Computed values

1. RbCd13 [Fm-3c]: DFT (r2SCAN) shortest Cd–Cd bond length 2.88 Å, minimum rubidium–cadmium bond distance d_min 4.02 Å
2. Mg₂ZnO₃ [Cc]: DFT (r2SCAN) minimum magnesium–oxygen bond distance d_min 1.97 Å, minimum zinc–oxygen bond distance d_min 1.98 Å
3. Ta₈W [I4/mmm]: DFT (r2SCAN) minimum tantalum–tungsten bond distance d_min 2.80 Å, shortest Ta–Ta bond length 2.83 Å
4. Zn₂In₂S₅ [R3m]: r2SCAN+rVV10 minimum zinc–sulfur bond distance d_min 2.23 Å, minimum indium–sulfur bond distance d_min 2.45 Å
5. chalcopyrite-type NaPN₂: DFT (r2SCAN) minimum phosphorus–nitrogen bond distance d_min 1.64 Å, minimum sodium–nitrogen bond distance d_min 2.40 Å
6. MoSiP3O11 [R-3c]: r2SCAN+U minimum phosphorus–oxygen bond distance d_min 1.49 Å, minimum silicon–oxygen bond distance d_min 1.59 Å, minimum molybdenum–oxygen bond distance d_min 2.11 Å
7. YNbN₂ [P6₃/mmc]: DFT (r2SCAN) minimum niobium–nitrogen bond distance d_min 2.26 Å, minimum yttrium–nitrogen bond distance d_min 2.35 Å
8. Cs₂HgF₄ [I4/mmm]: DFT (r2SCAN) minimum mercury–fluorine bond distance d_min 2.24 Å, minimum cesium–fluorine bond distance d_min 2.94 Å